| formula | space group | method | result |
|---|---|---|---|
| NbFe4Cu | F-43m | DFT-r2SCAN | Nb-4d N(E_F) per eV per Nb atom 0.83; Fe-3d N(E_F) per eV per Fe atom 1.15; Cu-3d N(E_F) per eV per Cu atom 0.32 |
| Sr2PuS4 | Pbam | r2SCAN+rVV10 | effective density of states in the valence band at 300 K 5.4e+19 cm^-3; E(VB) − E(VB−1) in the spin channel of the valence-band maximum 0.07 eV; depth of the opposite-spin valence-band top below the VBM 0.60 eV |
| TcBr3 | Pmmn | r2SCAN+rVV10 | incompressibility 18 GPa |
| BaMgF4 | Cmcm | DFT-r2SCAN | elastic tensor component C11 132 GPa; elastic tensor component C12 23.2 GPa; elastic tensor component C13 60.1 GPa; elastic tensor component C22 82.7 GPa; elastic tensor component C23 27.5 GPa; elastic tensor component C33 131 GPa |